DFT results

| Compound | Space group | System | observed | Functional | Result |
|---|---|---|---|---|---|
| ZrCu₂Cs₂Te₄ | C222 | (001) biaxial strain, ε = -0.75% | - | PBEsol | computed smallest direct gap 1.512 eV |
| HfAu₂S₂Se | C2/m | - | - | HSE06 | computed smallest direct gap 1.177 eV |
| C₆H₂Al₂Cl₂O₄ | P1̄ | - | - | BEEF-vdW | computed smallest direct gap 2.641 eV |
| C₂₀H₁₄N₂O₂ | P1̄ | - | - | HSE06+D3(BJ) | computed smallest direct gap 2.707 eV |
| platinum(II) sulfide | P4₂/mmc | (001) biaxial strain, ε = +1.5% | unstrained PtS (P42/mmc): optical gap 0.8 eV (300 K, direct) | GW (G0W0 from PBE) | computed smallest direct gap 1.280 eV |
| PdRbCsC₂ | P3m1 | - | - | HISS+SOC | computed smallest direct gap 2.860 eV; shear modulus (Hill average) 12.84 GPa; Young's modulus (Hill average) 33.96 GPa; elastic constant C11 33.79 GPa; elastic constant C12 17.59 GPa; elastic constant C13 10.34 GPa |
| carbon tetrabromide phase II | - | - | - | vdW-DF2 | computed smallest direct gap 2.783 eV |
| In2SnF6 | Fm-3m | - | - | HSE06@PBE | computed smallest direct gap 4.104 eV |
| AgNa₄I₅ | R3̄m | - | - | HSE06 | computed smallest direct gap 3.709 eV |
| C₁₂H₂₄N₂S₂ | P1̄ | under 4.5 GPa | - | GW (G0W0 from r²SCAN) | computed smallest direct gap 4.095 eV |
| CdZnNaKSbP | P3m1 | - | - | HSE06 | computed smallest direct gap 0.921 eV; median energy of the optical transitions 3.806 eV |
| In₂Sc₂YN₅ | R3m | +1.5% strain along [0001], no Poisson relaxation | - | PBEsol | computed smallest direct gap 1.022 eV |